O⁻ + W(O)H dissociation channel of isolated WO2H⁻
functional: ωB97M-V//ωB97X-D3(BJ)
remark: not checked against measurements; a ground state's spin is unsure; spin-contaminated
ΔE of dissociation at 0 K: 7.95 eV